Calculated properties

At the PBE level, a neutral F interstitial in InAl5As6 in P-3m1 (36-atom cell, from the pure elements) shows an E_f of -2.75 eV.
According to LDA, a sheet of β-InSe in P63/mmc (2 layers) has a cleavage energy of 0.16 J/m².
At the PBE+D4 level, the rock-salt rubidium hydride (110) surface in Fm-3m, #225 (film 8.4 angstroms in thickness) shows an ionization energy of 3.11 eV.
According to PBE, neutral boron at an interstitial site in PtZn2 in Fm-3m, #225 (24-atom supercell) has an electronic density of states near the Fermi level (within about 0.4 eV) of 0.329 states/eV per atom.
According to PBEsol, a neutral nitrogen-on-carbon antisite defect (site 2 of 2) in Ti4C3N in R-3m, #166 (32-atom cell, μi = μi(pure element)) (remark: doubtful: it includes the strain energy of another functional's geometry) has an E_f of -2.17 eV.
At the PBE+D3 level, a neutral tellurium vacancy (site 3 of 3) in monoclinic gallium telluride (36-atom supercell, Ga-rich conditions) (remark: doubtful: it includes the strain energy of another functional's geometry) shows an E_f of 1.58 eV.
At the PBEsol level, the Ga4P2AsSb (11-20) surface in R3m, #160 (film 8.0 angstroms in thickness) shows an ionization energy of 4.98 eV.
At the PBE level, Al4P3As in R3m, #160 shows an elastic tensor component C13 of 39.62 GPa, an elastic tensor component C33 of 156.6 GPa and an elastic tensor component C44 of 39.85 GPa.
In the lab, bulk ZrO2 (tetragonal, P42/nmc) shows a band gap of 5.8 eV. At the HSE06@PBE level, the (100) face of ZrO2 (zirconia) in P42/nmc, #137 (film 10.8 angstroms in thickness) shows a computed energy gap of 5.46 eV.
According to HSE06@PBE, rubidium substituting for cesium in CsKAgGaF6 in F-43m, #216 (on 1 of 4 sublattice sites) has a computed maximum gap around the Fermi energy of 4.336 eV and a computed HOMO-LUMO energy gap ΔEHL of 4.336 eV.
According to PBEsol, PbSnSb2 in R3m, #160 has an electronic density of states near the Fermi level (within about 0.2 eV) of 0.528 states/eV per atom.
At the BLYP level, the Ru2Cu3Al5 (110) surface in C2/m, #12 (film 15.9 angstroms in thickness) shows an electronic density of states near the Fermi level (within about 0.2 eV) of 0.397 states/eV per atom.
At the LDA level, the B2CS (11-20) surface in R3m, #160 (film 8.7 angstroms in thickness) shows an E_vac − E_CBM of 4.18 eV.
According to r2SCAN, bismuth substituting for tin in a sheet of TiSnS2Se2 (16.7% Bi doping) has a height difference Δz between the highest and lowest atoms of 3.091 angstrom, an average bond length at the dopant site (6 nearest neighbors) of 2.796 angstrom and a ΔA_atom/A_atom of 0.813 %.
According to PBEsol, the ZrNb (001) surface in P21/m, #11 (film 11.3 angstroms in thickness) has a surface formation energy of 1.81 J/m².
According to PBE, Tl2WCl6 in Fm-3m (remark: doubtful) has an electronic density of states near the Fermi level (within about 0.4 eV) of 0.768 states/eV per atom.
According to PBE, fluorine substituting for nitrogen (next to 2 Hf and 4 Ti) in Hf3TiC2N2 in P4mm, #99 (on 1 of 8 sublattice sites) has an a-axis lattice constant of 3.236 angstrom, a lattice constant c of 9.060 angstrom, an average bond length at the dopant site (6 nearest neighbors) of 2.465 angstrom and a relative change in mean atomic volume of 1.259 %.
At the r2SCAN level, gallium substituting for aluminum in B2 IrAl (on 1 of 16 sublattice sites) (remark: doubtful) shows a substitutional energy of 1.27 eV.
At the PBEsol+SOC level, the (0001) surface of alpha-quartz GeO2 in P3121 (9.5 Å film) shows an E_vac − E_CBM of 4.73 eV.
According to LDA, Si7C3Ge4 in R3m, #160 has an electronic density of states near the Fermi level (within about 0.4 eV) of 0.124 states/eV per atom.
At the PBE level, the B2 iron monoaluminide (110) surface (film 8.0 angstroms in thickness) shows a magnetic moment of 0.72 μ_B/atom.
At the PET-OMat-S (machine-learned potential) level, a neutral magnesium vacancy in half-Heusler MgCuBi (24-atom cell, μi = μi(pure element)) shows an E_f of 0.92 eV.
According to optB88-vdW, bismuth substituting for tellurium (next to 3 W) in WMoTe4 in P-6m2, #187 (on 1 of 16 sublattice sites) has a computed maximum gap around the Fermi energy of 0.580 eV and a computed HOMO-LUMO energy gap ΔEHL of 0.000 eV.
At the PBEsol+D3(BJ)+SOC level, a two-dimensional structure of Ga2TeSe in R3m, #160 (number of layers: 1) (remark: doubtful) shows an E_vac − E_CBM of 4.24 eV.